At the r²SCAN level, Mn2NiCuN (P4/mmm, No. 123) shows an optical reflectivity R at 450 nm of 47 %, an optical reflectivity R at 550 nm of 48 %, an optical reflectivity R at 633 nm of 43 % and an optical reflectivity R at 650 nm of 43 %.
At the r²SCAN level, La2Mg5Ag5 (Pmmm) shows an optical reflectivity R at 450 nm of 51 %, an optical reflectivity R at 550 nm of 66 %, an optical reflectivity R at 633 nm of 71 % and an optical reflectivity R at 650 nm of 72 %.